Computed values

When tetragonal IrAgCuAl9 in #99 (+2.25% biaxial strain in the (001) plane) is calculated with DFT (PBEsol), the perpendicular strain ε_⊥ along the (001) normal is -1.959 %.
When hexagonal ordered PtS0.5Se0.5 in #187 (on the lattice of Ni2SSe) is calculated with MACE-MPA-0 (machine-learned potential), the lowest zone-center optical phonon frequency (negative if imaginary) is 54.88 cm-1.
When A15 Ti3Au (+0.8% biaxial strain in the (001) plane) is calculated with PET-MAD-S 1.6 (machine-learned potential) (remark: without LO-TO splitting), the top zone-centre optical mode is 297 cm-1.
We ran DFT (PBE) on orthorhombic W6Ir5Pt in #25 (at 5 GPa) and found that its D(E) averaged from about 0.4 eV below to about 0.4 eV above E_F is 0.565 states/eV per atom.